Calculated properties

According to PBE0-D3(BJ)//ωB97X-D3(BJ), the gas-phase dissociative ionization e⁻ + MgH(OMe) → Mg(OMe)⁺ + H + 2 e⁻ (remark: not checked against measurements) has a 0 K thermochemical limit for the reaction of 10.28 eV.

At the ωB97M-V//ωB97X-D3(BJ) level, gaseous LaCl2(C2H4) (name: dichloro(ethylene)lanthanum) (remark: not checked against measurements) shows an EA_ad of 1.68 eV.

At the r2SCAN ΔSCF on HSE06 geometries level, the mean line of the regular Si atoms inside the amorphous SiO2 in a stack of a-SiO<sub>2</sub> on (-201)-oriented β-Ga<sub>2</sub>O<sub>3</sub> (remark: one small model of the interface) shows a core-level Si 2p binding energy (from the valence band maximum of β-Ga2O3, calibrated to one measured line) of 101.10 eV.

According to rev-vdW-DF2//r2SCAN+rVV10, the reaction Zn* + CO(g) → Zn(CO)* at a top Zn atom (originally bonded to 5 F) on ZnF2(110) (1.65 nm² cell) (remark: not checked against measurements) has a ΔE of ligand uptake of -0.56 eV.

At the r2SCAN+rVV10 level, polar orthorhombic (Pca21) ZrO<sub>2</sub> with Y on 12.5% of the cation sites and Mo on 6.25% of the cation sites (fully relaxed Zr<sub>26</sub>Y<sub>4</sub>Mo<sub>2</sub>O<sub>64</sub> supercell, one special quasi-random structure) shows an effective coordination number of O of 3.2 and an average length of bonds to O of 2.124 angstrom.

At the RPBE//rev-vdW-DF2 level, conversion of the ring substituent C(CH<sub>3</sub>)<sub>2</sub> to C(CH<sub>2</sub>)(CH<sub>3</sub>) in adsorbed cyclo[C(C(CH<sub>3</sub>)<sub>2</sub>)CH(O)CHC(CH<sub>2</sub>)CHCH] by O*, with formation of OH*, on Ru(0001) shows an activation barrier with respect to the separately adsorbed reactants of 1.11 eV.

At the PBE0-D3(BJ) on r2SCAN+rVV10 geometries level, the reaction Si-N + HCl → Si-Cl + H-N of one molecule with one Si-N bond in amorphous Si3N4 (at one 1.66 Å bond picked for a low product, with the attacked Si bonded to 4 N, and the leaving N to 3 Si at angles of 113° and 121° to the bond) (remark: a learned potential made the glass) shows a computed zone-center band gap of the bare supercell before adding the molecule of 5.17 eV.

According to harmonic transition-state theory on optB88-vdW//rev-vdW-DF2, Al(CH<sub>3</sub>CH(CH<sub>2</sub>)CH<sub>3</sub>)2* dissociation to Al(CH<sub>3</sub>CH(CH<sub>2</sub>)CH<sub>3</sub>)* + CH<sub>3</sub>CH(CH<sub>2</sub>)CH<sub>3</sub>* on the mixed Al/Ir termination of IrAl(110) (remark: the same calculation in rev-vdW-DF2 missed its lab check on barriers) has a log10 of the forward rate constant in s⁻¹ at 200 °C of 7.1, a log10 of the forward rate constant in s⁻¹ at 300 °C of 8.1, a log10 of the forward rate constant in s⁻¹ at 400 °C of 8.9 and a log10(k<sub>rev</sub>/s⁻¹) at 300 °C, per site at unit coverages of 6.8.

At the ωB97M-V//ωB97X-D3(BJ) level, the gas-phase dissociation GaMeCl2⁺ → GaMeCl + Cl⁺ (remark: not checked against measurements) shows a dissociation energy D_0 of 7.05 eV.

At the DD-PBE0 level, amorphous InGaZnO<sub>4</sub> containing one interstitial O<sub>2</sub> molecule (cavity-adjacent site, triplet η¹-O<sub>2</sub> on In when q = 0, r(In–O) = 2.63 Å, terminal O not metal-coordinated) (remark: a learned potential made the glass; not checked against measurements, and a related check on crystals missed; one site in one model) shows an effective two-electron correlation energy (U_eff) of -0.28 eV.

At the LDA level, Yb-doped tetragonal (P42/nmc) ZrO<sub>2</sub> with Yb on 12.5% of cation sites and compensating vacancies on 3.12% of O sites (fully relaxed Zr<sub>28</sub>Yb<sub>4</sub>O<sub>62</sub> supercell, one special quasi-random structure) (remark: the same calculation in r2SCAN+rVV10 missed its lab check) shows an average low-frequency dielectric constant at constant strain of 32.6, a lowest principal low-frequency permittivity at constant strain, electronic plus ionic of 26.7, an intermediate principal static κ at fixed strain of 34.1 and a largest principal low-frequency dielectric constant, clamped (fixed strain) of 36.8.

At the r2SCAN + transition-state theory with r2SCAN vibrations level, Al vacancy in Al3Li (Pm-3m) (remark: this method missed its lab check on diffusion in compounds; its lowest form is Li vacancy plus Li on Al's site) shows a log₁₀ of the defect's own diffusivity (cm²/s, not multiplied by defect concentration) at 300 °C of -9.3.

At the rev-vdW-DF2 level, cyclo[CH<sub>2</sub>CH<sub>2</sub>CH<sub>2</sub>CHCH]/HfSi(210) (Si termination, b < c < a) shows a shortest adsorbate-to-substrate C–Hf bond distance of 2.73 angstrom and a longest C-C bond length in the adsorbate of 1.54 angstrom.

At the PBEsol level, the B_Si substitutional defect at the (111) twin boundary in MnP-type NiSi (1.14 nm² per solute atom) (remark: not checked against measurements) shows an energy change on moving the solute from a substitutional site in bulk NiSi to the most stable segregation site of -0.56 eV.

At the r2SCAN+rVV10 level, MoO2Cl2 adsorbed on a full inhibitor layer of (dimethylamino)trimethylsilane (bound by SiMe3(NMe2) + H* → SiC3H9* + C2H7N; 2.8 per nm²) on amorphous SiO<sub>2</sub> surface with an OH density of 4.1 nm⁻² (supercell area of 1.45 nm²) (remark: not checked against measurements; one patch of a glass that a learned potential made; the slab has a lower form) shows an E<sub>ads</sub> of the molecule (negative = bound) of -0.44 eV.

At the optB88-vdW//r2SCAN+rVV10 level, the reaction Ru(acac)2(CO)2 → Ru(acac)(CO)2* + acac* (with further changes of bonds; Ru(acac)2(CO)2 = bis(acetylacetonato)dicarbonylruthenium) on clean (001) surface of C54-type TiSi<sub>2</sub> (supercell area of 1.57 nm²) (remark: r2SCAN+rVV10 missed its lab check on barriers; a higher saddle may lie on the way; a lower, reacted state exists; crowded by its periodic images; includes a rearrangement of the surface; its electronic state is in doubt; other bonds change too; the adsorbed molecule has a nearly broken bond; the slab has a lower form) shows a barrier height measured from the adsorbed state of 1.10 eV.

At the r2SCAN ΔSCF level, Zr on Ge's site in diamond-cubic Ge (Fd-3m) (at the measured lattice, charge 0, atom: Ge with 3 Ge at 2.41 to 2.53 Å and 1 Zr at 2.57 Å, 2.6 Å from the defect) (remark: such values missed their lab check; one k-point can split like atoms by about 0.3 eV) shows a ΔE<sub>B</sub>(Ge 2p) relative to the perfect crystal of -0.50 eV, an initial-state Ge 2p binding-energy shift with respect to the pristine crystal of -0.41 eV and a final-state contribution to the Ge 2p core-level shift relative to the perfect crystal of -0.09 eV.

At the PBEsol ΔSCF on r2SCAN+rVV10 geometries level, a Si atom (in SiH3; bonded to 3 H, and to O of the surface) of reacted Si2H6 (split into SiH3 (on Si) and H4OSi (with OH from the slab, with no bond to the surface)) on Si(100)-(2×1), with one OH and one H on each dimer, and every OH on the same side of the row (coverage 0.85 per nm²) (remark: its lab check passed, but had no case like this; other products may be lower) shows a Si 2p3/2 core-electron binding energy (CEBE) from the adsorbate-free substrate's vacuum level on a scale anchored to one measured line of 105.69 eV and a Si 2p3/2 CLS relative to the substrate component of 1.98 eV.

According to r2SCAN, interstitial H in a non-crystalline In-Ga-Zn mixed oxide (In:Ga:Zn = 1:1:4 by moles of metal) (q = +1, H attached to an O that binds Zn at 2.05 Å, 2.05 Å and 2.15 Å, with the second-nearest O 1.9 Å from H) (remark: a learned potential made the glass; this method's wavenumbers just missed their lab check) has a harmonic O-H stretching frequency of 3332 cm⁻¹, an O–H bond distance of 0.987 angstrom and a H Bader charge of 0.61 e.

According to HSE06, a threefold-coordinated Ga with a dangling bond, bonded to two As and one O, near the interface of Al<sub>2</sub>O<sub>3</sub> on the cation-terminated In<sub>0.5</sub>Ga<sub>0.5</sub>As(001) surface (0.5 Å into the In0.5Ga0.5As from interface 2, the lower cation-terminated (001) face of In0.5Ga0.5As against Al2O3, total charge 0, reaction: Ga-H → H in one of that atom's back bonds) (remark: one path at one site in one model; the bonds that change differ from those named; not checked against measurements) has an E<sub>a</sub>,fwd of 1.48 eV, an activation energy of the reverse reaction of 0.79 eV and a reaction energy of 0.69 eV.

At the PBEsol level, a Mo self-adatom on Mo(110) with 25 at.% Mg in the outermost layer (remark: the same calculation in r2SCAN+rVV10 missed its lab check on metal adatoms; the added element's arrangement is assumed) shows an adsorption energy relative to the free atom (negative = bound) of -6.015 eV.

At the RPBE level, the Σ17 (410)[001] symmetric tilt grain boundary in fluorite NiSi2 (remark: not checked against measurements; a lower structure may exist) shows a separation energy of 1.41 J m-2.

According to r2SCAN, the (21-34) twin boundary in WC-type WC (remark: not checked against measurements) has a grain boundary energy per unit area of 4.12 J m-2 and an area-normalized excess volume of 0.21 angstrom.

According to HSE06, near-interface C_O in a-SiO<sub>2</sub>/a-InGaZnO<sub>4</sub> (model 2) (within non-crystalline SiO<sub>2</sub>, 1.7 Å from interface no. 1) (remark: one site in one model; shallow levels aren't counted) has a lowest-formation-energy charge state with the Fermi level at the valence band edge of amorphous InGaZnO<sub>4</sub> of 2 e and a stable charge state at the CBM of amorphous InGaZnO<sub>4</sub> of 1 e.